Calculated properties

Formula	Method	Nearest surface Si distance from adsorbate Mo [Å]	Shortest bond from adsorbate Mo to surface Mo [Å]	Nearest surface Si distance from adsorbate N [Å]	Length of the Mo–C bond in the adsorbed state [Å]	Length of the C–H bond in the adsorbed state [Å]	Length of the Mo–N bond in the adsorbed state [Å]
Mo(CH3NCH2) adsorbed on Si-terminated tetragonal MoSi2(112)	rev-vdW-DF2	2.47	3.18	1.84	2.20	1.10	2.20